Computed values

RPBE on rescaled r2SCAN geometries run on Zr (space group P6_3/mmc, no. 194), interstitial nitrogen atom, p(N2) = 1 bar, compound formation neglected (remark: the same calculation in r2SCAN missed its lab check on heats of solution; beyond the dilute limit, so only a formal value) finished: log10 of the solubility in N atoms per host atom (100 °C) = 40.7, log10 of the solubility in N atoms per host atom (400 °C) = 20.6, log10 of the solubility in N atoms per host atom (800 °C) = 11.4
r2SCAN on rescaled RPBE geometries run on Co (space group P63/mmc), N trapped at a vacancy, ferromagnetic, vacancies in equilibrium, under 1 bar each of NH3 and H2, if no compound forms (remark: not checked against measurements; this functional tends to overestimate metals' moments) finished: log10 of the solubility in N atoms per host atom (100 °C) = -34.5, log10 of the solubility in N atoms per host atom (400 °C) = -18.2, log10 of the solubility in N atoms per host atom (800 °C) = -10.4
r2SCAN run on Pt (space group Fm-3m, no. 225), N trapped at a vacancy, exposed to N2 gas at 1 bar, equilibrium vacancy population, compound formation suppressed (remark: not checked against measurements; run without spin, though r2SCAN would give the crystal moments; a site further from the vacancy may bind it more) finished: log10 of the solubility in N atoms per host atom (100 °C) = -36.8, log10 of the solubility in N atoms per host atom (400 °C) = -21.9, log10 of the solubility in N atoms per host atom (800 °C) = -14.9
RPBE on rescaled r2SCAN geometries run on ScAl3 (space group Pm-3m, no. 221), interstitial nitrogen atom, P_NH3 = P_H2 = 1 bar, solid solution only, compounds not considered (remark: not checked against measurements; beyond the dilute limit, so only a formal value) finished: log10 of the solubility in N atoms per host atom (400 °C) = -1.7, log10 of the solubility in N atoms per host atom (800 °C) = -0.4